* Tl2LaPrS4 in P2/m: r2SCAN+rVV10 shifted to the HSE06 gap (remark: 4f levels left out) calculated excess of the optical onset over the energy gap 0.78 eV, lowest photon energy with direct absorption coefficient α_dir ≥ 10 μm⁻¹ 3.82 eV, 589 nm absorption coefficient due to k-conserving transitions 0.00 per μm, limiting efficiency of a 0.5-micrometre-thick solar cell based on the direct absorption spectrum 2.7 %
* Ba2GdCu5S6 in C2/m: r2SCAN shifted to the HSE06 gap calculated excess of the optical onset over the energy gap 0.57 eV, lowest photon energy with direct absorption coefficient α_dir ≥ 10 μm⁻¹ 2.97 eV, 589 nm absorption coefficient due to k-conserving transitions 0.14 per μm, limiting efficiency of a 0.5-micrometre-thick solar cell based on the direct absorption spectrum 12.1 %